Calculated properties

Ag7In [Pmmm]; DFT (PBEsol); compression modulus: 109 GPa
TaCoIr [Pmm2]; MACE-MPA-0 (machine-learned potential); compression modulus: 276 GPa
TaS$_{2}$ [R$\bar{3}$m]; rVV10; compression modulus: 49 GPa
Co$_{4}$AsP$_{3}$Se$_{4}$ [Cm]; PET-MAD-S 1.6 (machine-learned potential); compression modulus: 129 GPa
Ti$_{2}$N$_{2}$S [P$\bar{3}$m1]; MACE-MPA-0 (machine-learned potential); compression modulus: 140 GPa
Sr$_{4}$Sb$_{2}$S [I4/mmm]; PET-MAD-S 1.6 (machine-learned potential); compression modulus: 37 GPa
Mg$_{3}$Cd$_{2}$ZnSe$_{6}$ [P3m1]; MACE-MPA-0+D3(BJ) (machine-learned potential); compression modulus: 49 GPa
Ga$_{5}$Al$_{2}$As$_{4}$Bi$_{3}$ [R3m]; PET-OMAD-S (machine-learned potential); compression modulus: 50 GPa
KAgGe$_{2}$H$_{6}$ [Pm]; PET-OMat-S (machine-learned potential); compression modulus: 7 GPa
Ca2CrO3I [P4/nmm]; rVV10; compression modulus: 55 GPa
YPtAlGe [Cmcm]; SevenNet-l3i5 (machine-learned potential) (remark: doubtful: it relaxed to a cell whose proportions differ from the given one's by over 8%); compression modulus: 106 GPa
Ni3Cu3Ga2 [Pmmm]; DFT (PBEsol); compression modulus: 182 GPa
Hf2ZrVN4 [Pmmm]; HSE06 hybrid DFT; compression modulus: 262 GPa
K$_{2}$SnHfSe$_{4}$ [Imma]; PET-OMat-S (machine-learned potential); compression modulus: 36 GPa
TiRu$_{3}$ [Pm$\bar{3}$m]; PET-OMat-S (machine-learned potential); compression modulus: 221 GPa
CaCdZn$_{2}$O$_{4}$ [P3m1]; MACE-MPA-0 (machine-learned potential); compression modulus: 97 GPa
WMoNi$_{2}$ [P4/mmm], same cell size and shape as WMoRu$_{2}$; r2SCAN meta-GGA; compression modulus: 148 GPa
KLi$_{2}$LaBi$_{2}$ [P$\bar{3}$m1]; PET-OMAD-S (machine-learned potential); compression modulus: 19 GPa
Al$_{3}$PAs$_{2}$ [P$\bar{3}$m1]; PET-OMAD-S (machine-learned potential); compression modulus: 94 GPa
Ba5Sb2OSe [P4/mmm]; r2SCAN meta-GGA; compression modulus: 37 GPa
MgZrCd [P4/nmm]; r2SCAN meta-GGA; compression modulus: 66 GPa
Pt$_{4}$Co$_{4}$Ge [I4/mmm]; SevenNet-0 (machine-learned potential); compression modulus: 203 GPa
Ag$_{4}$Au$_{5}$Cu [P2/m]; r2SCAN meta-GGA; compression modulus: 127 GPa
Sr$_{3}$B$_{2}$O$_{6}$ [R$\bar{3}$c]; DFT (PBEsol); compression modulus: 81 GPa
Cr4PtPdNi2 [Cmmm], at 10 GPa; r2SCAN meta-GGA; compression modulus: 291 GPa
TaCo [P4/mmm]; r2SCAN meta-GGA; compression modulus: 240 GPa
CoAg$_{2}$Cu$_{2}$ [I4/mmm]; PET-OMat-S (machine-learned potential); compression modulus: 121 GPa
ZnZrO3 [Pnma]; DFT (PBEsol); compression modulus: 186 GPa
SnPb4S3Se2 [I4/mmm]; PET-OMat-S (machine-learned potential); compression modulus: 48 GPa
CaOF [C2/m]; optPBE-vdW; compression modulus: 86 GPa
CdScAlS$_{2}$Te$_{2}$ [C2]; PET-OMat-S (machine-learned potential); compression modulus: 25 GPa
Mo$_{6}$SnSi [P4/mmm]; DFT (PBEsol); compression modulus: 240 GPa